DFT results

When Ag6ThBr12 (R-3) is calculated with r²SCAN+rVV10, the minimum Ag–Br interatomic distance is 2.67 angstrom and the minimum Th–Br interatomic distance is 2.83 angstrom.

We ran DFT (r2SCAN) on RbLiInF5 (C2/c) and found that its minimum Li–F interatomic distance is 1.91 angstrom, its minimum In–F interatomic distance is 2.08 angstrom and its minimum Rb–F interatomic distance is 2.71 angstrom.

We ran DFT (r2SCAN) on PdCr3S6 (R-3) and found that its minimum Cr–S interatomic distance is 2.36 angstrom and its minimum Pd–S interatomic distance is 2.46 angstrom.

When SrMg2AuGe (I4mm) is calculated with DFT (r2SCAN), the minimum Au–Ge interatomic distance is 2.61 angstrom, the minimum Mg–Ge interatomic distance is 2.75 angstrom and the minimum Sr–Ge interatomic distance is 3.38 angstrom.

When IrAuZn (P4/nmm) is calculated with DFT (r2SCAN), the NN Ir–Ir separation is 2.67 angstrom, the minimum Ir–Zn interatomic distance is 2.68 angstrom and the NN Au–Au separation is 2.77 angstrom.

When CaCuAuP (P4/nmm) is calculated with DFT (r2SCAN), the minimum Cu–P interatomic distance is 2.37 angstrom, the NN Au–Au separation is 2.72 angstrom and the minimum Ca–P interatomic distance is 2.94 angstrom.

When Ca2Co2Ga3 (C2/m) is calculated with DFT (r2SCAN), the minimum Co–Ga interatomic distance is 2.38 angstrom and the minimum Ca–Co interatomic distance is 2.82 angstrom.

When RbLiTcBr6 (P-31c) is calculated with r²SCAN+rVV10, the minimum Tc–Br interatomic distance is 2.52 angstrom, the minimum Li–Br interatomic distance is 2.68 angstrom and the minimum Rb–Br interatomic distance is 3.37 angstrom.

When Sr2PdAs3 (Fmmm) is calculated with r²SCAN+rVV10, the NN As–As separation is 2.43 angstrom, the minimum Pd–As interatomic distance is 2.43 angstrom and the minimum Sr–As interatomic distance is 3.07 angstrom.

When anti-K2NiF4-type Ca4Bi2O is calculated with r²SCAN+rVV10, the minimum Ca–O interatomic distance is 2.36 angstrom and the minimum Ca–Bi interatomic distance is 3.22 angstrom.

When CaYZn (I4mm) is calculated with DFT (r2SCAN), the minimum Y–Zn interatomic distance is 3.02 angstrom and the minimum Ca–Zn interatomic distance is 3.19 angstrom.

When Cs2MoBr4Cl2 (C2/m) is calculated with r²SCAN+U+rVV10, the minimum Mo–Cl interatomic distance is 2.38 angstrom, the minimum Mo–Br interatomic distance is 2.57 angstrom and the minimum Cs–Br interatomic distance is 3.65 angstrom.